r2SCAN+rVV10 predicts that Mg5MnSb4 in P3m1 has a mean Bader charge (Mg) of 1.58 e, a mean Bader charge (Mn) of 0.70 e and a mean Bader charge (Sb) of -2.15 e.